Computed values

[GGA-PBEsol] TaRuAu [No. 107], (110) surface plane, 4.7 Å slab: surface energy = 1.99 J/m²